According to PBEsol, La2IrAg (space group R-3m) (remark: without LO-TO splitting) has a maximum zone-center phonon frequency (no LO-TO splitting) of 138 1/cm.
At the MACE-MPA-0 (machine-learned potential) level, ZrFeRhGa (space group F4̄3m) (remark: without LO-TO splitting) shows a maximum zone-center phonon frequency (no LO-TO splitting) of 199 1/cm.
According to SevenNet-l3i5 (machine-learned potential), YAgOSe (space group R3̄m) (remark: without LO-TO splitting) has a maximum zone-center phonon frequency (no LO-TO splitting) of 465 1/cm.
At the PET-OMat-S (machine-learned potential) level, Ti₄TaAl₅ (space group P2/m) (remark: without LO-TO splitting) shows a maximum zone-center phonon frequency (no LO-TO splitting) of 318 1/cm.
At the SevenNet-l3i5 (machine-learned potential) level, VCo₃Ni₃ (space group P6₃/m) (remark: without LO-TO splitting) shows a maximum zone-center phonon frequency (no LO-TO splitting) of 298 1/cm.
At the PBEsol level, TaAu5 (space group Amm2) (remark: without LO-TO splitting) shows a maximum zone-center phonon frequency (no LO-TO splitting) of 153 1/cm.
According to LDA, LaTlI (space group P3̄m1) (remark: without LO-TO splitting) has a maximum zone-center phonon frequency (no LO-TO splitting) of 143 1/cm.
At the PBEsol level, Ba₂Nb₂O₇ (space group C2/m) (remark: without LO-TO splitting) shows a maximum zone-center phonon frequency (no LO-TO splitting) of 880 1/cm.
At the PET-MAD-S 1.6 (machine-learned potential) level, Ag3SF2 (space group Immm) (remark: without LO-TO splitting) shows a maximum zone-center phonon frequency (no LO-TO splitting) of 267 1/cm.
At the PBEsol level, ZrSnS₄ (space group P2₁) (remark: without LO-TO splitting) shows a maximum zone-center phonon frequency (no LO-TO splitting) of 371 1/cm.
According to PET-OMat-S+D3(BJ) (machine-learned potential), AgInSTe (space group Cc) (remark: without LO-TO splitting) has a maximum zone-center phonon frequency (no LO-TO splitting) of 292 1/cm.
According to PBEsol, CaNi₂SiAs (space group I4mm) (remark: without LO-TO splitting) has a maximum zone-center phonon frequency (no LO-TO splitting) of 355 1/cm.